Computed values

When a (111)-oriented CaV$_2$O$_6$ surface [C2/m] (O-terminated, with O and O beneath, from the bulk band edges) is calculated with HSE06 hybrid DFT, the E$_{vac}$ − E$_{CBM}$ is 4.28 eV. When a (101)-oriented TlCu$_2$S$_2$ surface [I4/mmm] (S-terminated, with Cu beneath) is calculated with r2SCAN meta-GGA, the scalar surface stress ½ Tr f (positive if tensile) is 0.0 N/m.